Calculated properties

Within optB88-vdW//rev-vdW-DF2, the splitting of CH₂NH* into CH₂* and NH* on the silicon-terminated (021) face of ZrSi₂ (c the shortest axis, b the longest) (remark: not checked against measurements) is found to have a reaction energy at infinite separation of the adsorbed species of -1.04 eV.
Within DFT (r2SCAN), a Zn atom (bonded to 4 O; 3.99 Å from the defect) at an O vacancy holding one H (charge +1; as H on metal; the missing O was bonded to 3 In and 1 Zn; nearest metals Zn at 2.1 Å, In at 2.1 Å, In at 2.6 Å, In at 2.8 Å and Ga at 3.0 Å) in am-InGaZnO₄ (remark: not checked against measurements; a learned potential made the glass; the structure isn't a minimum in HSE06; without the cell's charged background, about 0.2 eV higher per unit of positive charge; with the core hole its sign may differ) is found to have an initial-state Zn 1s binding energy relative to the average for zinc in the defect-free film of -0.02 eV and an initial-state ΔBE(Zn 1s) vs. the same atom without the defect of 0.02 eV.
Within PBE0-D3(BJ)//ωB97X-D3(BJ), gaseous OsH2 (name: osmium dihydride) (remark: the singlet is spin-contaminated, so the true gap is probably about twice this) is found to have an E(singlet) − E(triplet) of 0.36 eV.
Au_Si in 4H-SiC (in its lowest form at each charge) was studied in DD-r2SCAN (remark: not checked against measurements), where its V_rel (q = 0) equals 9.0 Å3, its slope of the defect formation energy versus biaxial strain in the (001) plane (tensile positive) for charge state 0 equals -235 meV/% and its strain derivative of the defect formation energy under uniaxial tension along [100], charge state 0 equals -94 meV/%.
wurtzite GaN with Mg on 18.8% of the cation sites and compensating vacancies on 6.25% of the N sites (stress-free, one quasi-random Ga39Mg9N45 cell, single domain) was studied in DFT (LDA) (remark: the same calculation in r2SCAN+rVV10 missed its lab check), where its piezoelectric charge coefficient (d33) equals 4.6 pm/V, its piezoelectric charge coefficient (d31) equals -2.2 pm/V, its piezoelectric charge coefficient (d15) equals -4.7 pm/V and its effective d33,f of a film clamped by its substrate, along c equals 3.25 pm/V.
the gas-phase reaction BeF2 → BeF + F was studied in a collision-limit estimate on PBE0-D3(BJ) (remark: not checked against measurements), where its upper-bound log10 k(p→∞) at 200 °C, with k in s⁻¹ equals -56.6, its upper-bound log10 k(p→∞) at 300 °C, with k in s⁻¹ equals -43.8 and its upper-bound log10 k(p→∞) at 400 °C, with k in s⁻¹ equals -34.7.
Within LAK on r2SCAN geometries, an In atom (neighbours O at 2.09, 2.09, 2.10 and 2.19 Å; nearest metal In at 2.98 Å; 2.17 Å from the defect) at an O vacancy (charge +1; the missing O was bonded to 3 In and 1 Ga; nearest metals In at 2.0 Å, In at 2.2 Å, In at 2.3 Å, Ga at 2.9 Å and Zn at 3.2 Å) in amorphous oxide with a metal composition of In:Ga:Zn = 3:1:2 (remark: not checked against measurements; a learned potential made the glass; the isotropic part lacks core polarization; this form is never the stable one in HSE06) is found to have an a_iso(¹¹⁵In) of 977 MHz, a principal ¹¹⁵In hyperfine coupling constant of least magnitude of 913 MHz, a ¹¹⁵In HFCC (intermediate-magnitude principal component) of 917 MHz and a principal value of A(¹¹⁵In) with the largest magnitude of 1100 MHz.
Within r2SCAN+rVV10, the reaction Ti(NMe2)4 → TiC8H24N4(H)* (in which the surface's O-H bond parts, with what it took from the surface in brackets; Ti(NMe2)4 = tetrakis(dimethylamido)titanium) on a-Al₂O₃ with a surface OH coverage of 7.2 per nm² (1.11 nm² cell) (remark: not checked against measurements; one patch of a glass that a learned potential made; the slab has a lower form) is found to have a reaction energy before product desorption, relative to the separated reactants of -2.14 eV.